## Al₂VO₄ (space group P4₁22, no. 91)
r2SCAN+U results
incompressibility: 218 GPa

## Fe6Sn23 (space group Fm-3m)
r²SCAN results
incompressibility: 56 GPa

## NiMoN₂ (space group P6₃/mmc, no. 194)
r²SCAN results
incompressibility: 285 GPa

## Rb₂MgSnO₄ (space group I4̄, no. 82)
r²SCAN results
incompressibility: 51 GPa

## Ba7Ru8O32 (space group P1)
r²SCAN results
incompressibility: 37 GPa

## NaLi2Ni2O4 (space group C2/m)
r²SCAN results
incompressibility: 75 GPa

## Y4ScSi3 (space group I4/mcm)
r²SCAN results
incompressibility: 76 GPa

## Co₂Pt₃Ge₃ (space group Pbam, no. 55)
r²SCAN results
incompressibility: 159 GPa

## TiW2O6 (space group P21/c)
r²SCAN results
incompressibility: 250 GPa

## ZnBe₄Te₅ (space group Cmc2₁, no. 36)
r²SCAN results
incompressibility: 57 GPa

## La₃Sc₂AsS₆ (space group Cmc2₁, no. 36)
r2SCAN+rVV10 results
incompressibility: 71 GPa

## Sr₃AlN₃ (space group P6₃/m, no. 176)
r2SCAN+rVV10 results
incompressibility: 68 GPa

## Ni9Al2O12 (space group C2/m)
r2SCAN+U results
incompressibility: 198 GPa

## YScMg₁₄ (space group Amm2, no. 38)
r²SCAN results
incompressibility: 42 GPa

## Pt₂AuSb₂Te₄ (space group P3̄m1, no. 164)
r2SCAN+rVV10 results
incompressibility: 63 GPa

## CsTlZnB₂O₅ (space group P1, no. 1)
r²SCAN results
incompressibility: 30 GPa

## TlCuS (space group Pnma, no. 62)
r2SCAN+rVV10 results
incompressibility: 54 GPa

## LiScS₂ (space group R3̄m, no. 166)
r2SCAN+rVV10 results
incompressibility: 61 GPa

## Cs₂LiLuCl₆ (space group Fm3̄m, no. 225)
r2SCAN+rVV10 results
incompressibility: 27 GPa

## K2NiF4-type Ca2GeO4 (space group I4/mmm)
r²SCAN results
incompressibility: 155 GPa

## BaCaPd₃PtTl₂In₂ (space group Pm, no. 6)
GGA-PBEsol results
incompressibility: 73 GPa

## Mg11As4Se5 (space group C2/m)
r²SCAN results
incompressibility: 50 GPa

## Tl₄Al₂SiTe₂S₅ (space group P1̄, no. 2)
r2SCAN+rVV10 results
incompressibility: 24 GPa

## NaBa₃PS₃Br₄ (space group P6₃, no. 173)
r2SCAN+rVV10 results
incompressibility: 23 GPa